Calculated properties

## Ag2HgGeTe3S (space group Cm)
r2SCAN+rVV10 shifted to the HSE06 gap results
refractive index for 589 nm light polarised at an angle of 3° to the a-axis: 3.12
index of refraction at 589 nm almost perpendicular to the ab-plane: 3.71
RI at 589 nm (along b): 3.67

## orthorhombic (NH4)2Cd3(SO4)3(OH)2·2H2O (space group Cmc2_1)
r2SCAN+rVV10 shifted to the HSE06 gap results
a-axis refractive index at 589 nm: 1.64
RI at 589 nm (along b): 1.63
refractive index along the c axis at 589 nm: 1.63

## CaMgGe (space group P4/nmm)
r2SCAN shifted to the HSE06 gap results
n(E ⊥ c) at 589 nm: 5.29
refractive index along the c axis at 589 nm: 5.67

## triclinic C12H26N2O10 (space group P-1)
r2SCAN+rVV10 shifted to the HSE06 gap results
589 nm refractive index along an indicatrix axis inclined at 37° to b: 1.50
589 nm refractive index along an indicatrix axis inclined at 59° to b: 1.58
n(589 nm) at 31° from c: 1.66

## trigonal Ag2NiTi2Se6 (space group P-31m)
r2SCAN shifted to the HSE06 gap results
n(E ⊥ c) at 589 nm: 3.52
refractive index along the c axis at 589 nm: 3.57

## Cs3TiTe3 (space group C2/m)
r2SCAN+rVV10 shifted to the HSE06 gap results
n(589 nm) at 35° from c: 2.23
RI at 589 nm (along b): 2.32
refractive index for 589 nm light polarised at an angle of 52° to the a-axis: 2.48

## tetragonal Mg2HgCdS4 (space group I-42m)
r2SCAN shifted to the HSE06 gap results
n(E ⊥ c) at 589 nm: 2.37
refractive index along the c axis at 589 nm: 2.35

## monoclinic Bi3ScS6 (space group P2_1/m)
r2SCAN+rVV10 shifted to the HSE06 gap results
RI at 589 nm (along b): 3.75
refractive index for 589 nm light polarised at an angle of 50° to the a-axis: 3.79
n(589 nm) at 37° from c: 4.06

## monoclinic Ba2YNpS6 (space group P2_1/c)
r2SCAN+rVV10 shifted to the HSE06 gap results
RI at 589 nm (along b): 2.95
refractive index along the c axis at 589 nm: 2.96
RI (589 nm, ⊥ bc plane): 3.11

## trigonal BaSi4O9 (space group P321)
r2SCAN shifted to the HSE06 gap results
n(E ⊥ c) at 589 nm: 1.68
refractive index along the c axis at 589 nm: 1.66

## monoclinic Cs3Ca2PaTe6 (space group C2/m)
r2SCAN shifted to the HSE06 gap+SOC results
refractive index at 589 nm normal to the ab plane: 2.53
a-axis refractive index at 589 nm: 2.68
RI at 589 nm (along b): 2.68

## tetragonal Mg30NiAlO32 (space group P4/mmm)
r2SCAN+U shifted to the HSE06 gap results
n(E ⊥ c) at 589 nm: 1.72
refractive index along the c axis at 589 nm: 1.73

## monoclinic RbPbCuCl6 (space group C2)
r2SCAN+rVV10 shifted to the HSE06 gap results
n(589 nm) at 38° from c: 1.98
refractive index for 589 nm light polarised at an angle of 47° to the a-axis: 2.21
RI at 589 nm (along b): 2.47

## monoclinic K2CdZn2Te4 (space group C2/m)
r2SCAN+rVV10 shifted to the HSE06 gap results
n(589 nm) at 34° from c: 2.72
refractive index for 589 nm light polarised at an angle of 14° to the a-axis: 2.84
RI at 589 nm (along b): 2.86

## LiAlAs2O7 (space group C2)
r2SCAN shifted to the HSE06 gap results
refractive index for 589 nm light polarised at an angle of 5° to the a-axis: 1.73
index of refraction at 589 nm almost perpendicular to the ab-plane: 1.76
RI at 589 nm (along b): 1.77

## V3O2F6 (space group P-1)
r2SCAN+U shifted to the HSE06 gap results
n(589 nm) at 17° from c: 1.72
refractive index for 589 nm light polarised at an angle of 17° to the a-axis: 1.95
589 nm refractive index along an indicatrix axis inclined at 12° to b: 3.21